Simulation summary

At the r²SCAN level, Hf7OsO16 (Fm-3m) shows a density of 11.03 g/cc, a formation energy with respect to competing phases of 126 meV atom⁻¹ and a cohesive energy per atom of 7.42 eV atom⁻¹.